First-principles data

Compound & Space group & Method & Average DOS within approximately ±0.2 eV of the Fermi level [states/eV per atom] & Mean Fermi velocity ⟨v_F⟩ [10⁵ m/s] \\
\hline
IrPt & Cmmm & DFT (LDA) & 1.239 & 5.363 \\